compound	symmetry	case	method	remark	result
trigonal Au3Ga2	No. 164	-	PET-MAD-S 1.6 (machine-learned potential)	-	E_f -0.14 eV atom⁻¹
monoclinic Ag2ZnGa2S5	No. 8	-1% (001) biaxial strain	HSE	-	calculated smallest valence-to-conduction band gap at the same k-point 1.732 eV
tetragonal Y3Ru2Al	No. 123	-	GGA-PBEsol	-	K0 97 GPa
orthorhombic Ca8BiSbTe4Br2	No. 21	-	HSE	-	volume 32.2 A^3/atom
monoclinic In5GaN2As4	No. 8	-2% (010) biaxial strain	GAM	-	volume 24.4 A^3/atom
MgPd5Al4	P4/mmm	-3% biaxial strain in the (100) plane	GGA-PBEsol	-	calculated electronic band gap 0.00 eV
tetragonal CaY2Pt3	No. 123	in the unit cell of CaSc2Pt3	GGA-PBEsol	-	density of states within about 0.2 eV of the Fermi energy 0.426 states/eV per atom
Sc3VN4	P2/c	-	MACE-MPA-0 (machine-learned potential)	-	volume 10.6 A^3/atom
orthorhombic Ba2RhPdSn4	No. 38	+3% (100) biaxial strain	TPSS	doubtful: the k-mesh, or the interpolation on it, may be too coarse	density of states within about 0.2 eV of the Fermi energy 0.477 states/eV per atom
tetragonal Li2BaCrO4	No. 121	90-degree spiral spin configuration	r²SCAN	-	maximum site-projected spin moment 1.508 Bohr magnetons; energy relative to the ferromagnetically initialized state -0.543 meV per Cr atom
tetragonal Fe14CoPd	No. 139	-	GGA-PBEsol	-	volume 11.4 A^3/atom
monoclinic CoPdAuAgSn4	No. 8	-	HSE	-	density of states within about 0.2 eV of the Fermi energy 0.366 states/eV per atom
TaNb2WC4	R-3m	R-3m order with 40% unlike pairs	GGA-PBEsol	-	density of states within about 0.4 eV of the Fermi energy 0.374 states/eV per atom; energy relative to the R3m ordering with 20% unlike pairs -3.915 meV/atom
hexagonal KLuTe2	No. 194	-	HSE	-	density ρ 5.598 g/cc; ⟨dNN⟩ 3.174 Å; lattice parameter along the a axis 4.415 Å; c-axis lattice parameter 16.49 Å; avg. NN distance at the K site (6 neighbors) 3.526 Å
rhombohedral Ta2Au2C	No. 166	-	GGA-PBEsol	-	volume 15.1 A^3/atom
tetragonal Ca3HfTiO7	No. 107	under 8 GPa pressure	GGA-PBEsol	-	CBM effective mass 0.61 m₀